Calculated properties

Within r2SCAN+rVV10, Mg-doped polar orthorhombic Hf0.5Zr0.5O2 (Pca2₁) with Mg on 3.12% of cation sites and charge-compensating vacancies on 1.56% of O sites (film orientation (111), +2% biaxial strain, Zr16Hf15MgO63 simulation cell, one quasi-random structure) is found to have an O effective coordination number of 3.4 and a mean bond length of oxygen atoms of 2.144 Å.

Ca-doped polar orthorhombic Hf0.5Zr0.5O2 (Pca2₁) with Ca on 6.25% of cation sites and charge-compensating vacancies on 3.12% of O sites (film orientation (001), +2% biaxial strain, Hf15Zr15Ca2O62 simulation cell, one quasi-random structure) was studied in r2SCAN+rVV10, where its O effective coordination number equals 3.3 and its mean bond length of oxygen atoms equals 2.147 Å.

tetragonal (P42/nmc) HfO2 with La on 12.5% of the cation sites, Ce on 6.25% of the cation sites and compensating vacancies on 3.12% of the O sites (stress-free, one quasi-random Hf26La4Ce2O62 cell) was studied in r2SCAN+rVV10 (remark: the tetragonal cell is distorted, and is tetragonal only on average), where its O effective coordination number equals 3.3 and its mean bond length of oxygen atoms equals 2.160 Å.

Within r2SCAN+rVV10, Hf0.5Zr0.5O2 + 6.25 at.% Al (cation basis), orthorhombic Pbca, antipolar, with 1.56% of O sites empty to balance the dopant charge (0% biaxial strain relative to the polar phase's (001) plane, lowest-energy orientation for this phase, one Hf15Zr15Al2O63 SQS cell) is found to have an O effective coordination number of 3.3 and a mean bond length of oxygen atoms of 2.116 Å.

Hf0.5Zr0.5O2 + 12.5 at.% Ga (cation basis), orthorhombic Pbca, antipolar, with 3.12% of O sites empty to balance the dopant charge (zero external stress, random alloy modelled by one Hf14Zr14Ga4O62 SQS) was studied in r2SCAN+rVV10, where its O effective coordination number equals 3.3 and its mean bond length of oxygen atoms equals 2.112 Å.

Be-doped, O-deficient tetragonal Hf0.5Zr0.5O2 (P42/nmc) with Be on 3.12% of cation sites and compensating vacancies on 1.56% of O sites (+2% biaxial strain relative to the polar phase's (001) plane, lowest-energy orientation for this phase, one Zr16Hf15BeO63 SQS cell) was studied in r2SCAN+rVV10 (remark: the tetragonal cell is distorted, and is tetragonal only on average), where its O effective coordination number equals 3.0 and its mean bond length of oxygen atoms equals 2.107 Å.

Within r2SCAN+rVV10, La-doped, O-deficient tetragonal Hf0.5Zr0.5O2 (P42/nmc) with La on 12.5% of cation sites and compensating vacancies on 3.12% of O sites (0% biaxial strain relative to the polar phase's (001) plane, lowest-energy orientation for this phase, one Hf14Zr14La4O62 SQS cell) (remark: the tetragonal cell is distorted, and is tetragonal only on average) is found to have an O effective coordination number of 3.3 and a mean bond length of oxygen atoms of 2.163 Å.

Y-doped, O-deficient tetragonal Hf0.5Zr0.5O2 (P42/nmc) with Y on 6.25% of cation sites and compensating vacancies on 1.56% of O sites (-2% biaxial strain relative to the polar phase's (111) plane, lowest-energy orientation for this phase, one Hf15Zr15Y2O63 SQS cell) was studied in r2SCAN+rVV10 (remark: the tetragonal cell is distorted, and is tetragonal only on average), where its O effective coordination number equals 3.4 and its mean bond length of oxygen atoms equals 2.147 Å.

Within r2SCAN+rVV10, Sr-doped monoclinic Hf0.5Zr0.5O2 (P21/c) with Sr on 6.25% of cation sites and charge-compensating vacancies on 3.12% of O sites (0% biaxial strain relative to the polar phase's (001) plane, lowest-energy orientation for this phase, one Hf15Zr15Sr2O62 SQS cell) is found to have an O effective coordination number of 3.3 and a mean bond length of oxygen atoms of 2.131 Å.

Within r2SCAN+rVV10, layered hexagonal (held flat) ZnO with Li on 8.33% of the cation sites and Ga on 8.33% of the cation sites (stress-free, one quasi-random Zn40Li4Ga4O48 cell) is found to have an O effective coordination number of 4.3 and a mean bond length of oxygen atoms of 2.007 Å.

polar orthorhombic (Pca21) ZrO2 with Zn on 3.12% of the cation sites and Mo on 3.12% of the cation sites (stress-free, one quasi-random Zr30ZnMoO64 cell) was studied in r2SCAN+rVV10, where its O effective coordination number equals 3.3 and its mean bond length of oxygen atoms equals 2.131 Å.

Within r2SCAN+rVV10, tellurium-doped Hf0.5Zr0.5O2, orthorhombic, space group Pbcn (No. 60), 6.25% cation-site doping (zero external stress, random alloy modelled by one Hf15Zr15Te2O64 SQS) is found to have an O effective coordination number of 2.9 and a mean bond length of oxygen atoms of 2.092 Å.

yttrium and niobium co-doped tetragonal-phase ZrO2 (P42/nmc), at 12.5% and 12.5% of cation sites, respectively (zero external stress, random alloy modelled by one Zr24Y4Nb4O64 SQS) was studied in r2SCAN+rVV10, where its O effective coordination number equals 3.1 and its mean bond length of oxygen atoms equals 2.132 Å.

Ba-doped, O-deficient tetragonal Hf0.5Zr0.5O2 (P42/nmc) with Ba on 6.25% of cation sites and compensating vacancies on 3.12% of O sites (+2% biaxial strain relative to the polar phase's (001) plane, lowest-energy orientation for this phase, one Hf15Zr15Ba2O62 SQS cell) was studied in r2SCAN+rVV10 (remark: the tetragonal cell is distorted, and is tetragonal only on average), where its O effective coordination number equals 3.1 and its mean bond length of oxygen atoms equals 2.142 Å.

Sn:Hf0.5Zr0.5O2, tetragonal P42/nmc, 6.25% cation-site substitution with 3.12% O-site vacancies that are not charge-compensated (zero external stress, random alloy modelled by one Hf15Zr15Sn2O62 SQS) was studied in r2SCAN+rVV10, where its O effective coordination number equals 3.3 and its mean bond length of oxygen atoms equals 2.140 Å.

Within r2SCAN+rVV10, Sc-doped polar orthorhombic Hf0.5Zr0.5O2 (Pca2₁) with Sc on 6.25% of cation sites and charge-compensating vacancies on 1.56% of O sites (+1% biaxial strain relative to the polar phase's (111) plane, lowest-energy orientation for this phase, one Hf15Zr15Sc2O63 SQS cell) is found to have an O effective coordination number of 3.4 and a mean bond length of oxygen atoms of 2.140 Å.